DFT results

Within LAK on r2SCAN geometries, an O atom (bonded to 3 In at 2.09 to 2.23 Å) in amorphous In-Ga-Zn oxide (In:Ga:Zn = 5:1:6) (defect-free, quenched sample 6) (remark: such values missed their lab check; a learned potential made the glass) is found to have a quadrupole coupling C_Q of ¹⁷O of 4.18 MHz.

A Hf atom (bonded to 6 O at 2.07 to 2.37 Å; 2.5 Å from the defect's centre; 3.5 Å into the amorphous HfO2 from the interface) at an O vacancy (charge -2; spin moment 2 μB; 5.1 Å into the amorphous HfO2 from the interface) in a stack of amorphous HfO₂ film on amorphous Al₂O₃ was studied in HSE06 ΔSCF (remark: atoms' shifts narrowly missed their lab check; one small model of the interface; the mean of any spin-split line; includes a wider rearrangement of the stack; the frozen core made Hf's shifts 21% too large in test molecules), where its core-level Hf 4f binding-energy shift (relative to the mean line inside the amorphous HfO2 without the defect) equals -1.91 eV.

Bi_Ti in TiAl₃ (I4/mmm) was studied in RPBE on r2SCAN geometries (remark: not checked against measurements), where its solution energy (against bulk Bi and bulk Ti) equals 3.87 eV.

a single Al atom adsorbed at the B step edge (triangular microfacet) of Pt(111) was studied in GGA-PBEsol (remark: the same calculation in r2SCAN+rVV10 missed its lab check on barriers), where its hopping barrier on the upper terrace equals 0.259 eV, its hopping barrier along the step's foot equals 0.266 eV, its barrier for descending the step by a hop, from its upper edge equals 0.394 eV, its Ehrlich-Schwoebel barrier by a hop (descent saddle less terrace saddle) equals 0.191 eV, its barrier for descending the step by exchange, from its upper edge equals 0.380 eV and its Ehrlich-Schwoebel barrier by exchange (descent saddle less terrace saddle) equals 0.177 eV.

Va_O in InGaZnO₄ (P2/m) (Ga and Zn ordered in rows, charge +1, spin 1/2, on the O site with 3 In and 1 Zn at a mean 2.12 Å, about Cs symmetry, nucleus: In with 6 O at 2.15 to 2.21 Å, 5.81 Å from the atom with the most spin) was studied in DD-PBE0 on HSE06 geometries (remark: this charge is never the stable one; the isotropic part lacks core polarization), where its isotropic ¹¹⁵In hyperfine coupling a equals 45.7 MHz and its axial ¹¹⁵In hyperfine coupling b (A∥ = a + 2b) equals 0.41 MHz.

Within DD-PBE0 on HSE06 geometries, the (Ga_As–Va_As) defect complex in zinc blende GaAs (charge 0, spin 1/2, about C1 symmetry, nucleus: Ga with 3 As at 2.43 to 2.51 Å and 1 Ga at 2.48 Å, 2.48 Å from the atom with the most spin) is found to have a net spin on the atom (in its Voronoi cell) of 0.122 electrons.

the aqueous reaction of water with the SiGe model cluster Si(GeH₃)(OH)₂-GeH₃ that breaks the Si–Ge bond (alternative direct route with no adduct rather than the lowest route found, in neat water with 6 additional explicit waters) was studied in LC-ωPBE-D3(BJ)/SMD//B3LYP-D4 (remark: this method missed its lab check; ωB97M-V's barriers for Ge and SiGe are far above those from measured etch rates), where its Gibbs energy barrier at 25 °C (largest rise from the reactants or any minimum reached first) equals 85.9 kJ/mol.

Within GGA-PBEsol, the band of the antisymmetric Al-O stretch of O bonded to two Al and Hf (mixed with the skeletal bend at Hf bonded to Cl and three O; 3 modes per cell) at the reacting site after the step O-H* + (O)2HfCl2* → (O)3HfCl* + HCl (earlier: HfCl4 binds at O-H and loses Cl as HCl, then the grafted group loses Cl as HCl to another O-H) on (0001)-oriented α-Al₂O₃ with a hydroxylated surface (15.3 bridging OH sites/nm²) (cell area 1.4 nm²) (remark: such values missed their lab check in r2SCAN+rVV10; the product may have lower forms; less sure, as it couples to atoms that were held) is found to have a harmonic wavenumber (intensity-weighted mean) of 619 cm-1.

the gas-phase dissociation TeMePh → TePh + CH3 was studied in ωB97M-V//ωB97X-D3(BJ) (remark: not checked against measurements), where its bond dissociation energy at 0 K equals 2.12 eV.

Within HISS, the (In_Si–Pt_Si) defect complex in Si-I (total magnetization (μB): 1 for q = 0, 0 for q = -1) (remark: this method missed its lab check) is found to have a transition level above valence band (0/-1) of 0.84 eV and a transition level below conduction band (0/-1) of 0.59 eV.

An O atom (bonded to 2 In and 2 Zn at 1.92 to 2.22 Å) in amorphous In-Zn mixed oxide with a molar In-to-Zn ratio of 1:2 (pristine, quenched model 3) was studied in r2SCAN with semicore states (remark: such values missed their lab check; a learned potential made the glass), where its quadrupole coupling C_Q of ¹⁷O equals -1.49 MHz.

Within r2SCAN on r2SCAN+rVV10 geometries, a Cl atom (bonded to Ta; 2.4 Å above the adsorbate-free surface's top heavy atom; one of 2 alike) of intact adsorbed TaCl5 on clean (101) face of TiO₂ in the anatase structure (coverage = 0.86/nm2) is found to have a Bader charge of Cl (ground state) of -0.50 e, a Bader charge of Cl (with the core hole, counting its charge) of 0.10 e and an adsorbate's gain of Bader electrons with the core hole (which overstates the charge transfer) of 0.17.

The band of the antisymmetric deformation of CH3 bonded to Hf (2 modes per cell) at the reacting site after the step O-H* + HfCp2Me2 → O-Hf(C5H5)2Me* + CH4 on OH-terminated α-cristobalite SiO₂(101) with 4.9 single Si-OH groups per nm² (cell area 1.6 nm²) was studied in GGA-PBEsol (remark: not checked against measurements; the product may have lower forms; rough, from few k-points), where its infrared intensity (per cell, summed over both in-plane directions) equals 0.9 km/mol.

Within HSE, a Ge atom (bonded to 3 Ge at 2.53 to 2.62 Å; 0.0 Å from the defect's centre; 1.1 Å into the Ge from the interface) at a Ge dangling bond (backed by three Ge) (charge -1; 1.1 Å into the Ge from the interface) in a stack of GeO₂/Ge(001) (remark: one small model of the interface) is found to have an intrinsic-atomic-orbital (IAO) charge of Ge (ground state) of -0.02 e.

wurtzite GaN with Zn on 4.17% of the cation sites and Ge on 4.17% of the cation sites (stress-free, one quasi-random Ga44Zn2Ge2N48 cell, uniform polarization reversal through the layered hexagonal structure) was studied in HSE06 on r2SCAN+rVV10 geometries (remark: not checked against measurements), where its switching barrier equals 481.0 meV per formula unit.

Within HSE, the (Y_Hf–Va_O) defect complex in HfZrO₄ (Pc) (polar orthorhombic phase, Hf and Zr in alternate (001) planes, charge 0, spin 1/2, on the O site with 2 Hf and 1 Zr at a mean 2.11 Å, about C1 symmetry, nucleus: O with 2 Zr at 2.08 to 2.19 Å, 1 Hf at 2.10 Å and 1 Y at 3.02 Å, 4.75 Å from the atom with the most spin) is found to have a principal ¹⁷O hyperfine value (smallest in size) of -6.64 MHz, a principal ¹⁷O hyperfine value (middle in size) of -6.76 MHz, a principal ¹⁷O hyperfine value (largest in size) of -15.5 MHz and a core-polarization part of the isotropic ¹⁷O hyperfine coupling of 2.13 MHz.